Ag5InGa2 (Immm) by r²SCAN -> plasma frequency ωp 6.92 eV, root-mean-square Fermi velocity 10.8 ×10⁵ m/s, ρλ 11.7 ×10⁻¹⁶ Ω m², lowest Drude plasma frequency 6.76 eV, maximum plasma energy ħω_p 7.21 eV, ρ0λ along the best axis 11.3 ×10⁻¹⁶ Ω m²
monoclinic Li3 Pu1 S6 U2 (C2/m) by r²SCAN -> plasma frequency ωp 1.04 eV, root-mean-square Fermi velocity 2.07 ×10⁵ m/s, ρλ 106 ×10⁻¹⁶ Ω m², lowest Drude plasma frequency 0.62 eV, maximum plasma energy ħω_p 1.44 eV, ρ0λ along the best axis 62.1 ×10⁻¹⁶ Ω m²
rhombohedral Cs1 S1 Se1 U1 (R3m) by r²SCAN+rVV10 -> plasma frequency ωp 0.81 eV, root-mean-square Fermi velocity 2.90 ×10⁵ m/s, ρλ 246 ×10⁻¹⁶ Ω m², lowest Drude plasma frequency 0.28 eV, maximum plasma energy ħω_p 0.97 eV, ρ0λ along the best axis 172 ×10⁻¹⁶ Ω m²
tetragonal Ca1 Se5 Y4 (I4/m) by r²SCAN -> plasma frequency ωp 5.03 eV, root-mean-square Fermi velocity 7.37 ×10⁵ m/s, ρλ 15.2 ×10⁻¹⁶ Ω m², lowest Drude plasma frequency 4.67 eV, maximum plasma energy ħω_p 5.69 eV, ρ0λ along the best axis 12.5 ×10⁻¹⁶ Ω m²
orthorhombic B4 Fe1 W3 (Pmm2) by r²SCAN -> plasma frequency ωp 3.01 eV, root-mean-square Fermi velocity 3.76 ×10⁵ m/s, ρλ 22.0 ×10⁻¹⁶ Ω m², lowest Drude plasma frequency 2.64 eV, maximum plasma energy ħω_p 3.24 eV, ρ0λ along the best axis 19.4 ×10⁻¹⁶ Ω m²
orthorhombic La1 Mg1 Sb3 (Pbcm) by r²SCAN+rVV10 -> plasma frequency ωp 3.83 eV, root-mean-square Fermi velocity 7.41 ×10⁵ m/s, ρλ 28.9 ×10⁻¹⁶ Ω m², lowest Drude plasma frequency 0.72 eV, maximum plasma energy ħω_p 5.11 eV, ρ0λ along the best axis 15.0 ×10⁻¹⁶ Ω m²
HfNb3B4 (Pmm2) by r²SCAN -> plasma frequency ωp 3.66 eV, root-mean-square Fermi velocity 5.12 ×10⁵ m/s, ρλ 19.9 ×10⁻¹⁶ Ω m², lowest Drude plasma frequency 2.97 eV, maximum plasma energy ħω_p 4.47 eV, ρ0λ along the best axis 14.1 ×10⁻¹⁶ Ω m²
tetragonal Al1 Mg1 Ru1 (I4mm) by r²SCAN -> plasma frequency ωp 4.48 eV, root-mean-square Fermi velocity 5.77 ×10⁵ m/s, ρλ 14.3 ×10⁻¹⁶ Ω m², lowest Drude plasma frequency 4.23 eV, maximum plasma energy ħω_p 4.93 eV, ρ0λ along the best axis 12.2 ×10⁻¹⁶ Ω m²
ZrFe3Zn9 (C2/m) by r²SCAN -> plasma frequency ωp 2.92 eV, root-mean-square Fermi velocity 3.45 ×10⁵ m/s, ρλ 21.4 ×10⁻¹⁶ Ω m², lowest Drude plasma frequency 2.77 eV, maximum plasma energy ħω_p 3.12 eV, ρ0λ along the best axis 19.2 ×10⁻¹⁶ Ω m²
orthorhombic Mo5 Sc1 (Cmmm) by r²SCAN -> plasma frequency ωp 5.61 eV, root-mean-square Fermi velocity 6.19 ×10⁵ m/s, ρλ 10.3 ×10⁻¹⁶ Ω m², lowest Drude plasma frequency 4.73 eV, maximum plasma energy ħω_p 6.10 eV, ρ0λ along the best axis 9.11 ×10⁻¹⁶ Ω m²
hexagonal Pb4 Pu5 (P63/mcm) by r²SCAN -> plasma frequency ωp 1.92 eV, root-mean-square Fermi velocity 1.83 ×10⁵ m/s, ρλ 43.8 ×10⁻¹⁶ Ω m², lowest Drude plasma frequency 1.46 eV, maximum plasma energy ħω_p 2.60 eV, ρ0λ along the best axis 24.9 ×10⁻¹⁶ Ω m²
Hf2ZrCo (P4/mmm) by r²SCAN -> plasma frequency ωp 4.28 eV, root-mean-square Fermi velocity 4.04 ×10⁵ m/s, ρλ 11.4 ×10⁻¹⁶ Ω m², lowest Drude plasma frequency 3.84 eV, maximum plasma energy ħω_p 4.49 eV, ρ0λ along the best axis 10.6 ×10⁻¹⁶ Ω m²